crystal & space group & case & method & remark & formation energy per atom [eV/atom] & measured \\
\hline
MgSiO3 & C2/m & - & TPSS & doubtful: it includes the strain energy of another functional's geometry & -2.86 & MgSiO3 (phase not stated): formation enthalpy -3.208 eV/atom (298.15 K) \\
hexagonal TaN & P6$_{3}$/mmc & - & GGA-PBEsol & - & -1.15 & TaN (phase not stated): formation enthalpy -1.26 eV/atom (298 K) \\
tetragonal CoCu$_{2}$ & I4/mmm & - & RPBE & doubtful: it includes the strain energy of another functional's geometry & 0.17 & - \\
tellurobismuthite (Bi$_{2}$Te$_{3}$) & - & 2D slab, 1 layer & PET-OMat-S+D3(BJ) (machine-learned potential) & - & -0.14 & - \\
monoclinic Ti$_{2}$TaVGe$_{2}$Si$_{6}$ & C2 & - & PET-OMat-S (machine-learned potential) & - & -0.44 & - \\
TiSnSe$_{4}$ & - & 2D slab & GGA-PBEsol & doubtful: it includes the strain energy of another functional's geometry & -0.65 & - \\
tetragonal Ge$_{5}$SiN$_{8}$ & I$\bar{4}$ & - & GGA-PBEsol & - & -0.31 & - \\
monoclinic Ba$_{2}$SrCdGe$_{4}$Si & Cm & - & r²SCAN & doubtful: it includes the strain energy of another functional's geometry & -0.46 & - \\
trigonal Cs$_{2}$TiF$_{6}$ & P$\bar{3}$m1 & - & SCAN & doubtful: it includes the strain energy of another functional's geometry & -3.56 & - \\
tetragonal NaAg$_{2}$SbS$_{4}$ & I$\bar{4}$2m & - & DFT-LDA & - & -0.38 & - \\
hexagonal Ti$_{3}$Pt$_{3}$GeSi$_{2}$ & P$\bar{6}$2m & - & r²SCAN & doubtful: it includes the strain energy of another functional's geometry & -0.95 & - \\
MnP-type PdSi & Pnma & - & SevenNet-l3i5 (machine-learned potential) & - & -0.54 & formation enthalpy -57.8 kJ/mol \\
In5GaSb5As & Cm & - & SevenNet-l3i5+D3(BJ) (machine-learned potential) & - & -0.06 & - \\
phase III Na$_{2}$SO$_{4}$ & - & - & GGA-PBEsol & - & -1.91 & formation enthalpy -330.9 kcal/mol (III, 298 K) \\
Al2PSb & Pmn21 & - & PET-OMAD-S+D3(BJ) (machine-learned potential) & - & -0.24 & - \\
monoclinic Cd$_{2}$Al$_{4}$Se$_{5}$S$_{3}$ & Cm & - & DFT-LDA & - & -0.89 & - \\